At the DFT-PBEsol level, LiKSO4 (space group I-4) (remark: doubtful) shows a hole mass (harmonic mean over directions) of 7.591 m_e.